Within HISS, a titanium-for-silicon substitution (Ti_Si) in 4H-silicon carbide (No. 186) (quasi-cubic Si site, spin moment 0 μB in charge state 0 and 1 μB in charge state -1) (remark: such values missed their lab check) is found to have a vertical emission energy if radiative (electron capture at charge 0) of 0.17 eV, a vertical photoionization energy (electron release from charge -1) of 1.07 eV, a vertical emission energy if radiative (hole capture at charge -1) of 2.61 eV and a vertical photoionization energy (hole release from charge 0) of 3.51 eV.
Within DFT (r2SCAN), regular network O atom close to the interface of amorphous HfO2 on amorphous In3GaZn2O8 (2.5 Å into the amorphous In3GaZn2O8 from interface 1, total charge +1, reaction: O-H → H on another O, sought towards the channel's middle) (remark: one path at one site in one model; only H's modes are counted; not checked against measurements) is found to have a zero-point correction to the forward barrier (with hydrogen) of -0.132 eV, a zero-point correction to the forward barrier (with deuterium) of -0.094 eV, a zero-point correction to the reverse barrier (with hydrogen) of -0.122 eV, a zero-point correction to the reverse barrier (with deuterium) of -0.087 eV, a zero-point correction to the reaction energy (with hydrogen) of -0.010 eV and a zero-point correction to the reaction energy (with deuterium) of -0.007 eV.
Within hybrid DFT (HSE06), an oxygen self-interstitial (O_i) in m-hafnia (lowest-energy configuration for each charge state) (remark: the supercell may bias an open shell's anisotropy; not checked against measurements) is found to have a transition level above the valence band top at a hydrostatic volume change of -1.5% (+1/0) of 0.867 eV, a transition level above the valence band top at a hydrostatic volume change of +1.5% (+1/0) of 1.009 eV, a transition level above the valence band top at -2% biaxial strain in the (001) plane (+1/0) of 0.981 eV, a transition level above the valence band top at +2% biaxial strain in the (001) plane (+1/0) of 0.918 eV, a transition level above the valence band top at -1% strain under uniaxial stress along [100] (+1/0) of 0.921 eV and a transition level above the valence band top at +1% strain under uniaxial stress along [100] (+1/0) of 0.954 eV.
Cl on O's site in amorphous In-Ga-Zn oxide (In:Ga:Zn = 3:1:1) (mean over sites, Fermi level at the conduction band minimum, against ½Cl2 and ½O2) was studied in DD-PBE0 (remark: a learned potential made the glass; not checked against measurements; some sites trap no further electrons), where its formation energy (charge +1) equals 1.76 eV.